[r2SCAN+rVV10] Bi2PtSe2Sn2 (C2/m): field gradient Vzz (Se) = -3.69 ×10²¹ V/m², field gradient's asymmetry (Se) = 0.39